| Crystal | Theory | Remark | Result |
|---|---|---|---|
| film of orthorhombic Na2S5 (011) on monoclinic InNbO4 (110) | r2SCAN+rVV10 with HSE06 band edges | - | valence-band edge of Na2S5 above that of InNbO4 1.93 eV; conduction-band edge of Na2S5 above that of InNbO4 -0.161 eV |
| film of rhombohedral perovskite PrAlO3 (10-14) on cubic SrO (100), fit 2 | r2SCAN+rVV10 with HSE06 band edges | 4f levels left out | valence-band edge of PrAlO3 above that of SrO -1.87 eV; conduction-band edge of PrAlO3 above that of SrO -1.20 eV |
| film of rhombohedral BiI3 (01-12) on cubic InP (111)A, fit 2 | r2SCAN+rVV10 with HSE06 band edges | - | valence-band edge of BiI3 above that of InP -0.760 eV; conduction-band edge of BiI3 above that of InP -0.140 eV |
| I-42d CaGeN2(101) on R-3c Fe2O3(10-11) | r2SCAN+rVV10 with HSE06 band edges | - | valence-band edge of CaGeN2 above that of Fe2O3 0.627 eV; conduction-band edge of CaGeN2 above that of Fe2O3 1.19 eV |
| film of rhombohedral KPrO2 (0001) on rhombohedral Bi2Te3 (0001) | r2SCAN+rVV10 with HSE06 band edges | 4f levels left out | valence-band edge of KPrO2 above that of Bi2Te3 0.153 eV; conduction-band edge of KPrO2 above that of Bi2Te3 4.92 eV |
| film of cubic GeTe (110) on tetragonal BaTiO3 (100) | r2SCAN+rVV10 with HSE06 band edges | - | valence-band edge of GeTe above that of BaTiO3 3.36 eV; conduction-band edge of GeTe above that of BaTiO3 0.357 eV |
| Fm-3m CaO(100) on I-42d AgAlS2(101) | r2SCAN+rVV10 with HSE06 band edges | - | valence-band edge of CaO above that of AgAlS2 -0.548 eV; conduction-band edge of CaO above that of AgAlS2 1.57 eV |
| F-43m CdTe(100) on Fm-3m CaSe(100) | r2SCAN+rVV10 with HSE06 band edges | - | valence-band edge of CdTe above that of CaSe 0.668 eV; conduction-band edge of CdTe above that of CaSe -0.887 eV |
| Pnma SnSe(100) on Fm-3m NaI(110) | r2SCAN+rVV10 with HSE06 band edges | - | valence-band edge of SnSe above that of NaI 1.28 eV; conduction-band edge of SnSe above that of NaI -2.21 eV |
| Fd-3m ZnAl2S4(110) on P61 In2Se3(10-10) | r2SCAN+rVV10 with HSE06 band edges | - | valence-band edge of ZnAl2S4 above that of In2Se3 -1.06 eV; conduction-band edge of ZnAl2S4 above that of In2Se3 0.492 eV |
| film of hexagonal CdS (10-10) on orthorhombic Ag2GeS3 (100), fit 2 | r2SCAN+rVV10 with HSE06 band edges | - | valence-band edge of CdS above that of Ag2GeS3 -0.387 eV; conduction-band edge of CdS above that of Ag2GeS3 0.184 eV |
| film of cubic PbF2 (110) on cubic BaZrO3 (110) | r2SCAN+rVV10 with HSE06 band edges | - | valence-band edge of PbF2 above that of BaZrO3 -0.504 eV; conduction-band edge of PbF2 above that of BaZrO3 0.245 eV |